Calculated properties

We ran LAK on r2SCAN geometries on an In atom (bonded to 4 O; 3.98 Å from the defect) at an O vacancy holding two H (charge 0; as two H on metals; the missing O was bonded to 4 In; nearest metals In at 2.0 Å, In at 2.2 Å, In at 2.3 Å, In at 2.6 Å and In at 3.7 Å) in amorphous In2O3 (remark: such values missed their lab check, which had only other elements; a learned potential made the glass; the sign means little, as η is near 1) and found that its ¹¹⁵In nuclear quadrupole coupling constant (C_Q) is 89 MHz. When an In atom (bonded to 5 O; 3.42 Å from the defect) at an O vacancy (charge +2; the missing O was bonded to 2 In and 1 Ga; nearest metals In at 2.2 Å, Ga at 2.9 Å, Zn at 3.2 Å, In at 3.4 Å and Ga at 3.8 Å) in amorphous 2:1:1 indium-gallium-zinc oxide is calculated with HSE06 on r2SCAN geometries (remark: such values missed their lab check, which had only other elements; a learned potential made the glass), the ¹¹⁵In nuclear quadrupole coupling constant (C_Q) is -406 MHz. When an In atom (bonded to 6 O; 3.64 Å from the defect) at interstitial H (charge -1; as H on metal; nearest metals Zn at 1.7 Å, In at 1.9 Å, Zn at 3.0 Å, Ga at 3.3 Å and Ga at 3.5 Å) in amorphous InGaZnO4 of low density (5.53 g/cm³) is calculated with LAK on r2SCAN geometries (remark: such values missed their lab check, which had only other elements; a learned potential made the glass; usually not the lowest form at this charge), the ¹¹⁵In nuclear quadrupole coupling constant (C_Q) is 240 MHz. When an In atom (with a share of the trapped electrons; neighbours O at 2.12, 2.16, 2.33 and 2.39 Å; nearest metal Ga at 2.64 Å; 2.3 Å from the defect) at an O vacancy holding one H (charge -1; as H on metal; the missing O was bonded to 2 In and 2 Zn; nearest metals Zn at 2.0 Å, In at 2.3 Å, In at 2.4 Å, Ga at 2.5 Å and Zn at 2.6 Å) in amorphous In-Ga-Zn oxide (In:Ga:Zn = 3:1:1) is calculated with HSE06 on r2SCAN geometries (remark: such values missed their lab check, which had only other elements; a learned potential made the glass; it may ionize in a larger cell; metals trap two of the electrons, and in HSE06 such forms are almost never as stable as charge +1; the sign means little, as η is near 1), the ¹¹⁵In nuclear quadrupole coupling constant (C_Q) is 306 MHz and the η (EFG) is 0.94. We ran r2SCAN with semicore states on an In atom (bonded to 5 O at 2.04 to 2.32 Å) in amorphous indium zinc oxide with an atomic In:Zn ratio of 1:1 (quenched, defect-free, sample ID 1) (remark: such values missed their lab check, which had only other elements; a learned potential made the glass) and found that its ¹¹⁵In nuclear quadrupole coupling constant (C_Q) is -219 MHz. When an In atom (bonded to 6 O; 2.87 Å from the defect) at interstitial H (charge -1; as a hydroxyl; nearest metals Ga at 2.5 Å, Ga at 2.6 Å, Ga at 2.6 Å, In at 2.9 Å and In at 2.9 Å) in amorphous 2:3:1 indium-gallium-zinc oxide is calculated with HSE06 on r2SCAN geometries (remark: such values missed their lab check, which had only other elements; a learned potential made the glass; it may ionize in a larger cell; metals trap two of the electrons, and in HSE06 such forms are almost never as stable as charge +1; the sign means little, as η is near 1), the ¹¹⁵In nuclear quadrupole coupling constant (C_Q) is -158 MHz. When an In atom (bonded to 6 O; 3.64 Å from the defect) at an O vacancy holding one H (charge -1; as H on metal; the missing O was bonded to 2 In and 2 Zn; nearest metals In at 1.7 Å, Zn at 1.9 Å, Zn at 2.0 Å, Zn at 2.6 Å and Zn at 3.3 Å) in amorphous 1:1:2 indium-gallium-zinc oxide is calculated with HSE06 on r2SCAN geometries (remark: such values missed their lab check, which had only other elements; a learned potential made the glass; it may ionize in a larger cell; metals trap two of the electrons, and in HSE06 such forms are almost never as stable as charge +1; includes a lasting rearrangement of the glass), the ¹¹⁵In nuclear quadrupole coupling constant (C_Q) is 147 MHz. When an In atom (bonded to 5 O; to 6 O without the defect; 2.56 Å from the defect) at an O vacancy (charge 0; the missing O was bonded to 2 In, 1 Ga and 1 Zn; nearest metals Zn at 1.5 Å, In at 1.9 Å, Ga at 2.5 Å, In at 2.6 Å and Zn at 3.1 Å) in amorphous 2:1:2 indium-gallium-zinc oxide is calculated with r²SCAN (remark: such values missed their lab check, which had only other elements; a learned potential made the glass), the ¹¹⁵In nuclear quadrupole coupling constant (C_Q) is 165 MHz and the η (EFG) is 0.53. When an In atom (bonded to 5 O at 2.02 to 2.22 Å) in amorphous 10:1:1 indium-gallium-zinc oxide (quenched, defect-free, sample ID 2) is calculated with r2SCAN with semicore states (remark: such values missed their lab check, which had only other elements; a learned potential made the glass), the ¹¹⁵In nuclear quadrupole coupling constant (C_Q) is -211 MHz. We ran r²SCAN on an In atom (bonded to 6 O at 2.05 to 2.49 Å) in amorphous In-Ga-Zn oxide (In:Ga:Zn = 1:2:1) (defect-free, quenched sample 4) (remark: such values missed their lab check, which had only other elements; a learned potential made the glass) and found that its ¹¹⁵In nuclear quadrupole coupling constant (C_Q) is 205 MHz and its η (EFG) is 0.26. We ran r2SCAN with semicore states on an In atom (bonded to 6 O at 2.09 to 2.35 Å) in amorphous 4:1:1 indium-gallium-zinc oxide (quenched, defect-free, sample ID 3) (remark: such values missed their lab check, which had only other elements; a learned potential made the glass) and found that its ¹¹⁵In nuclear quadrupole coupling constant (C_Q) is -271 MHz. We ran LAK on r2SCAN geometries on an In atom (bonded to 5 O; to 6 O without the defect; 3.83 Å from the defect) at interstitial H (charge -1; as H on metal; nearest metals Ga at 1.6 Å, In at 1.9 Å, Ga at 2.7 Å, Zn at 3.1 Å and Ga at 3.2 Å) in amorphous 2:2:1 indium-gallium-zinc oxide (remark: such values missed their lab check, which had only other elements; a learned potential made the glass; usually not the lowest form at this charge) and found that its ¹¹⁵In nuclear quadrupole coupling constant (C_Q) is -122 MHz. We ran r2SCAN with semicore states on an In atom (bonded to 5 O at 2.02 to 2.28 Å) in amorphous 5:1:3 indium-gallium-zinc oxide (quenched, defect-free, sample ID 4) (remark: such values missed their lab check, which had only other elements; a learned potential made the glass) and found that its ¹¹⁵In nuclear quadrupole coupling constant (C_Q) is -170 MHz. We ran LAK on r2SCAN geometries on an In atom (with a share of the trapped electrons; neighbours O at 2.10, 2.18, 2.21 and 2.37 Å; nearest metal Ga at 3.13 Å; 1.67 Å from the defect) at an O vacancy (charge 0; the missing O was bonded to 2 In, 1 Ga and 1 Zn; nearest metals In at 1.7 Å, Zn at 1.9 Å, In at 2.5 Å, Ga at 2.6 Å and Zn at 3.5 Å) in amorphous 4:2:3 indium-gallium-zinc oxide (remark: such values missed their lab check, which had only other elements; a learned potential made the glass; it may ionize in a larger cell) and found that its ¹¹⁵In nuclear quadrupole coupling constant (C_Q) is -225 MHz and its η (EFG) is 0.80. We ran HSE06 on r2SCAN geometries on an In atom (bonded to 5 O; 3.79 Å from the defect) at interstitial H (charge +1; as a hydroxyl; nearest metals Zn at 2.6 Å, Ga at 2.7 Å, Zn at 2.8 Å, Zn at 2.8 Å and In at 2.9 Å) in amorphous 5:1:6 indium-gallium-zinc oxide (remark: such values missed their lab check, which had only other elements; a learned potential made the glass) and found that its ¹¹⁵In nuclear quadrupole coupling constant (C_Q) is 116 MHz. We ran HSE06 on r2SCAN geometries on an In atom (with a share of the trapped electrons; neighbours O at 2.09, 2.19 and 2.22 Å; nearest metal Zn at 2.75 Å; 2.31 Å from the defect) at interstitial H (charge -1; as a hydroxyl; nearest metals In at 2.3 Å, Zn at 2.4 Å, Zn at 2.5 Å, Zn at 2.5 Å and Zn at 2.6 Å) in amorphous indium zinc oxide with an atomic In:Zn ratio of 1:5 (remark: such values missed their lab check, which had only other elements; a learned potential made the glass; metals trap two of the electrons, and in HSE06 such forms are almost never as stable as charge +1) and found that its ¹¹⁵In nuclear quadrupole coupling constant (C_Q) is -330 MHz and its η (EFG) is 0.22.